- Mo impurity in a Σ7 [-111](321) symmetric tilt boundary of FCC Rh, substitutional at Rh site, 3.7 solute atoms/nm²: r2SCAN meta-GGA (remark: the solute's site lies off the boundary plane) minimum Mo–Rh separation 2.59 angstrom, Bader charge of the Mo solute 1.05 e, expansion normal to the boundary relative to the clean boundary 0.03 angstrom